Computed values

Within rev-vdW-DF2, Sr2Pt3AgSn4 (P-4m2) is found to have a DOS within ~0.4 eV of E_F of 0.458 states/eV per atom.

Within DFT-PBEsol, the Bi_Sn defect in SrMgAlSn2 (I-4m2) (site fraction 1/10) is found to have a DOS within ~0.4 eV of E_F of 0.364 states/eV per atom.

Within DFT-PBEsol, TiTaNbRh (P4mm) is found to have a DOS within ~0.4 eV of E_F of 0.802 states/eV per atom.

TiRuIrSn (I-4m2) was studied in AM05, where its DOS within ~0.4 eV of E_F equals 0.387 states/eV per atom.

Within DFT-HSE06, Al substituting for Ge in Ni5CuGe2 (Pbam) (1 in 8) is found to have a DOS within ~0.4 eV of E_F of 0.275 states/eV per atom.

The neutral Zr_Ta defect (site 2 of 2) in ZrTa3C4 (I4/mmm) (40 atoms/cell) was studied in DFT-HSE06, where its DOS within ~0.4 eV of E_F equals 0.239 states/eV per atom.

Within DFT-PBEsol, a neutral La vacancy (4-fold site) in La3SnO2 (I4/mmm) (30-atom cell) is found to have a DOS within ~0.4 eV of E_F of 0.286 states/eV per atom.

Within r²SCAN+rVV10, Mo2IrCo (P4/mmm) is found to have a DOS within ~0.4 eV of E_F of 0.702 states/eV per atom.

The neutral V_Pt defect in Pt3Te8 (R-3) (33 atoms/cell) was studied in r²SCAN+D3(BJ), where its DOS within ~0.4 eV of E_F equals 0.452 states/eV per atom.

Within SOGGA, substitutional vanadium on the Nb site in Ti4Nb4Rh (I4/mmm) (site fraction 1/12) is found to have a DOS within ~0.4 eV of E_F of 1.370 states/eV per atom.

Within DFT-HSE06, P substituting for B in Mg2B (C2/m) (1 in 18) is found to have a DOS within ~0.4 eV of E_F of 0.253 states/eV per atom.

The neutral V_Ti defect (site 4 of 4) in Ti7CN6 (C2/m) (42 atoms/cell) was studied in DFT (LDA), where its DOS within ~0.4 eV of E_F equals 0.339 states/eV per atom.

The Ba_Ca defect in CaPd2Sb (Pnma) (site fraction 1/8) was studied in DFT-PBEsol, where its DOS within ~0.4 eV of E_F equals 0.328 states/eV per atom.

Nb8SeS3 (I4mm) was studied in HSE06+D3(BJ), where its DOS within ~0.4 eV of E_F equals 0.401 states/eV per atom and its excess enthalpy over a mechanical mixture of P4/nmm Nb2Se and P4/nmm Nb2S equals 6.400 meV/atom.

The neutral V_Al defect in Mg3Pt3Al2 (P6_3/mcm) (32 atoms/cell) was studied in DFT-PBEsol, where its DOS within ~0.4 eV of E_F equals 0.403 states/eV per atom.

Within DFT-r2SCAN, a neutral O interstitial in Ti2In (P63/mmc) (36-atom cell) is found to have a DOS within ~0.4 eV of E_F of 1.056 states/eV per atom.

Within r²SCAN+SOC, Pb substituting for Ge in LaPd2GeSb (Cmme) (1 in 6) is found to have a DOS within ~0.4 eV of E_F of 0.423 states/eV per atom.

Within rVV10, the Y_W defect in D019 WIr3 (P6_3/mmc) (doped with 16.7% yttrium) is found to have a DOS within ~0.4 eV of E_F of 0.522 states/eV per atom.

Within DFT-HSE06, the Sn_In defect (6-fold site) in Ni2AgIn (P-3m1) (site fraction 1/9) is found to have a DOS within ~0.4 eV of E_F of 0.407 states/eV per atom.

The neutral V_Ti defect (site 1 of 2) in Ti2Mo2SSe7 (P3m1) (36 atoms/cell) was studied in r²SCAN+D3(BJ) (remark: doubtful: the cells may differ in a second way, such as a distortion that only some of them made, so their differences needn't come from the stated change), where its DOS within ~0.4 eV of E_F equals 0.312 states/eV per atom.

Within r²SCAN+SOC, the Sn_Mn defect in AlB2-type MnB2 (site fraction 1/8) is found to have a DOS within ~0.4 eV of E_F of 0.241 states/eV per atom, a cell spin magnetic moment of 2.166 μB, a maximum local spin moment of 3.620 μB and a maximum absolute local orbital moment of 0.006 μB.

FeAl6Si2 (P-62m) was studied in OFR2, where its DOS within ~0.4 eV of E_F equals 0.371 states/eV per atom.

Within vdW-DF-cx, the Na_Fe defect in FeSi2 (P4/mmm) (doped with 25% sodium) is found to have a DOS within ~0.4 eV of E_F of 0.408 states/eV per atom, a spin polarization near E_F of 13.64 %, a cell spin magnetic moment of 2.014 μB and a maximum local spin moment of 0.893 μB.

Mo substituting for Zr (site 1 of 4) in Zr5Ti3N8 (Cmm2) (1 in 10) was studied in r²SCAN+SOC, where its DOS within ~0.4 eV of E_F equals 0.365 states/eV per atom.